Heusler ScCu2Ga [Fm-3m], Lu substituting for Sc, 1 in 8
functional: HSE06
energy of substitution: 0.26 eV